First-principles data

1. clean α-Al2O3(0001) surface, surface Al atom (bonded to 3 O, and to C of the adsorbate; 0.3 Å above the adsorbate-free surface's top heavy atom) beside intact adsorbed thiophene, coverage 0.73 per nm²: PBEsol ΔSCF on r²SCAN+rVV10 geometries (remark: its lab check passed, but had no case like this) core-level Al 2p3/2 binding-energy shift (relative to the substrate's own line) -0.07 eV